Calculated properties

formula, space group, system, method, ΔE vs. the undeformed cell [meV per atom], mean in-plane normal stress in the tension-positive convention [GPa]
BeCd3S2Se2, R3m, "+1% biaxial strain in the (10-10) plane, other dimensions held", DFT (r2SCAN), 2.122, 1.373